{"formula": "isolated Na adatom on fully H-terminated diamond(111), one H per top C atom", "xc": "transition-state theory on HSE06//r2SCAN+rVV10", "remark": "the same calculation in r2SCAN+rVV10 missed its lab check on barriers; a barrier under about 0.01 eV isn't resolved; the prefactor is assumed, and may be tenfold off; only a scale, as the barrier is under 3 kT", "hop frequency per pathway in the easiest direction at 25 °C [s⁻¹]": 5.1e+12, "hop frequency per pathway in the easiest direction at 100 °C [s⁻¹]": 6.7e+12, "hop frequency per pathway in the easiest direction at 250 °C [s⁻¹]": 9.8e+12, "hop frequency per pathway in the easiest direction at 400 °C [s⁻¹]": 1.3e+13}
{"formula": "freestanding (111)-oriented monoclinic Hf0.5Zr0.5O2 (P21/c) thin film with a thickness of 6 cation layers", "case": "Hf and Zr in alternate planes, bare, doped with 2 N for O and 1 O vacancy per 49 Å² cell, dopants in the middle layers", "xc": "r2SCAN+rVV10", "remark": "not checked against measurements", "average number of cations coordinated to N": 4, "mean N bond distance [Å]": 2.155, "average Bader charge on the nitrogen atoms [e]": -1.71, "shortest distance from O vacancy to N [Å]": 2.23, "shortest interatomic distance d(N–N) [Å]": 3.80, "mean per-bond change in bond vector at large distances from the dopants [Å]": 0.04}